Computed values

## Ge₂AsP (Cm), 2D form, 1 layer
r2SCAN+D3(BJ) results
VBM depth below vacuum: 5.65 eV

## MgO (Fm-3m), (110) surface, 10.5 Å film
DFT (LDA) results
VBM depth below vacuum: 5.01 eV
experiment: MgO (Fm-3m): ionisation energy 6.7 eV (MIES)

## Ge₂CO₂ (I4̄m2), 2D form, 5 layers
r2SCAN+D3(BJ) results
VBM depth below vacuum: 7.87 eV

## Cu2WS2Se2 (P2), sheet, 2 layers
DFT (LDA) results
VBM depth below vacuum: 5.65 eV

## In₂Ga₂P₃As (R3m), (112̄0) surface, 6.1 Å film
PBE+D3 results
VBM depth below vacuum: 5.26 eV

## WSeTe (P6₃mc), 2D form, 2 layers
PBE+D3(BJ) results
remark: doubtful
VBM depth below vacuum: 5.27 eV

## α-quartz GeO₂ (P3₂21), (0001) surface, 9.6 Å film
DFT-r2SCAN results
VBM depth below vacuum: 8.72 eV

## CdCl2-type NiCl2 (R-3m), sheet, 2 layers
r2SCAN0 results
VBM depth below vacuum: 8.96 eV